[r2SCAN on HSE06 geometries] C [Fd-3m], vanadium (V, which isn't a vacancy) on C's site, charge -1, spin 1, about Td symmetry, nucleus: V with 12 C at 1.82 to 2.57 Å, part of the defect and with the most spin (remark: transition-metal guests' couplings missed their lab check; the orbital term is left out, and may be large): axial ⁵¹V hyperfine coupling b (A∥ = a + 2b) = 0.00 MHz